Computed values

| Compound | Space group | Method | Result |
|---|---|---|---|
| Mg₈Rh₄B | Fd-3m | r2SCAN | interband contribution to ε2 at 3 eV 8.7; interband contribution to ε2 at 5 eV 4.1 |
| AuSe | C2/c | r2SCAN | interband contribution to ε2 at 0.5 eV 36; interband contribution to ε2 at 0.75 eV 9.2; interband contribution to ε2 at 1 eV 4.5; interband contribution to ε2 at 1.25 eV 3.2; interband contribution to ε2 at 1.5 eV 3.3; interband contribution to ε2 at 2 eV 8.0 |
| Y₅GaS₅ | C2/m | r2SCAN | interband contribution to ε2 at 3 eV 5.1; interband contribution to ε2 at 5 eV 6.0 |
| TiNiRuIr | Pmmm | r2SCAN | interband contribution to ε2 at 0.5 eV 58; interband contribution to ε2 at 0.75 eV 46; interband contribution to ε2 at 1 eV 43; interband contribution to ε2 at 1.25 eV 40; interband contribution to ε2 at 1.5 eV 38; interband contribution to ε2 at 2 eV 43 |